First-principles data

At the r2SCAN level, a Ga atom (with a share of the trapped electrons; neighbours O at 1.89, 1.91 and 2.02 Å; nearest metal Ga at 2.43 Å; 3.52 Å from the defect) at interstitial H (charge -1; as a hydroxyl; nearest metals Ga at 2.5 Å, In at 2.6 Å, Ga at 2.7 Å, Ga at 3.0 Å and Ga at 3.1 Å) in indium gallium oxide (amorphous, 1 In per 5 Ga) (remark: such values missed their lab check; a learned potential made the glass; metals trap two of the electrons, and in HSE06 such forms are almost never as stable as charge +1) shows a quadrupole coupling C_Q of ⁷¹Ga of -32.6 MHz and a field-gradient asymmetry η of 0.45.